We ran DFT (PBEsol) on the Fe₃B₂(101) surface (P4/mbm) (7.5-Å-thick slab) and found that its density of states within about 0.2 eV of the Fermi level is 0.795 states/eV per atom, its spin polarisation near the Fermi level is -25.42 % and its largest spin moment on one atom is 2.293 μB.
We ran hybrid DFT (HSE06) on the (11-20) surface of Zr2Nb2CN3 (R3m) (4.8 Å film) and found that its density of states within about 0.2 eV of the Fermi level is 0.352 states/eV per atom.
When the Pd₂In(110) surface (C2/m) (3.7-Å-thick slab) is calculated with DFT (PBEsol) (remark: doubtful), the density of states within about 0.2 eV of the Fermi level is 0.450 states/eV per atom.
We ran DFT (PBEsol) on the (100) surface of HfCo2B2 (I4/mmm) (5.1 Å film) and found that its density of states within about 0.2 eV of the Fermi level is 0.696 states/eV per atom.
When TiAgIn (C2/m) is calculated with DFT (r2SCAN), the density of states within about 0.2 eV of the Fermi level is 0.447 states/eV per atom, the spin polarisation near the Fermi level is 21.41 % and the largest spin moment on one atom is 0.965 μB.
When the (10-10) surface of MoIr3 (P63/mmc) (9.5 Å film) is calculated with DFT-LDA, the density of states within about 0.2 eV of the Fermi level is 0.671 states/eV per atom.
When the Ti₄MoC₄(001) surface (I4/m) (6.5-Å-thick slab) is calculated with DFT (PBEsol), the density of states within about 0.2 eV of the Fermi level is 0.410 states/eV per atom.
When ScCuGe (P6̄2m) is calculated with DFT (r2SCAN), the density of states within about 0.2 eV of the Fermi level is 0.152 states/eV per atom.
We ran HSE12+SOC on the IrRhGe₄(110) surface (I4₁/amd) (6.2-Å-thick slab) and found that its density of states within about 0.2 eV of the Fermi level is 0.362 states/eV per atom.
We ran hybrid DFT (HSE06) on the (10-10) surface of Sc4Au3Ge (R-3m) (4.1 Å film) and found that its density of states within about 0.2 eV of the Fermi level is 0.564 states/eV per atom.
We ran DFT (PBEsol) on the RhCo₈(100) surface (I4/mmm) (7.5-Å-thick slab) and found that its density of states within about 0.2 eV of the Fermi level is 1.161 states/eV per atom, its spin polarisation near the Fermi level is -60.67 % and its largest spin moment on one atom is 1.915 μB.
We ran DFT (r2SCAN) on the Au₄InGa₂(101̄1) surface (R3̄m) (7.3-Å-thick slab) and found that its density of states within about 0.2 eV of the Fermi level is 0.369 states/eV per atom.
We ran hybrid DFT (HSE06) on the (101) surface of Pd2Al (I4/mmm) (14.1 Å film) (remark: doubtful) and found that its density of states within about 0.2 eV of the Fermi level is 0.327 states/eV per atom.
We ran hybrid DFT (HSE06) on Au5Al (P-62m) (remark: doubtful: the k-mesh, or the interpolation on it, may be too coarse) and found that its density of states within about 0.2 eV of the Fermi level is 0.245 states/eV per atom.
When the AgAl₃(110) surface (P4/nmm) (6.1-Å-thick slab) is calculated with r²SCAN+SOC, the density of states within about 0.2 eV of the Fermi level is 0.406 states/eV per atom.
When Sm₂SbO₂ (I4/mmm) is calculated with DFT (r2SCAN), the density of states within about 0.2 eV of the Fermi level is 1.149 states/eV per atom, the spin polarisation near the Fermi level is 88.86 % and the largest spin moment on one atom is 4.959 μB.
We ran DFT (r2SCAN) on the (110) surface of VMo (Pm-3m) (6.4 Å film) and found that its density of states within about 0.2 eV of the Fermi level is 1.188 states/eV per atom.
When Pd₂Ni₂AgIn₅ (P3m1) is calculated with DFT (r2SCAN), the density of states within about 0.2 eV of the Fermi level is 0.409 states/eV per atom.
We ran BEEF-vdW on the Zr₃Rh₂NiGa₃(101̄0) surface (P6̄2m) (18.5-Å-thick slab) and found that its density of states within about 0.2 eV of the Fermi level is 0.647 states/eV per atom.
We ran DFT (PBEsol) on Ti₂TaGe₆ (C222) and found that its density of states within about 0.2 eV of the Fermi level is 0.331 states/eV per atom, its shear modulus (Hill average) is 106.3 GPa, its Young's modulus (Hill average) is 255.0 GPa, its Poisson's ratio (Hill average) is 0.199, its longitudinal speed of sound in a polycrystal is 5.788 km/s and its transverse speed of sound in a polycrystal is 3.548 km/s.
We ran DFT (r2SCAN) on the (100) surface of VTaC2 (C2/m) (19.4 Å film) and found that its density of states within about 0.2 eV of the Fermi level is 0.403 states/eV per atom.
When the (100) surface of Ba2IrO4 (I4/mmm) (8.0 Å film) is calculated with DFT-LDA, the density of states within about 0.2 eV of the Fermi level is 0.850 states/eV per atom.
When the V₃Mo(010) surface (Cmcm) (12.6-Å-thick slab) is calculated with EV93, the density of states within about 0.2 eV of the Fermi level is 1.415 states/eV per atom.
We ran DFT-LDA on Zr₃GeO (Cmcm) and found that its density of states within about 0.2 eV of the Fermi level is 0.406 states/eV per atom.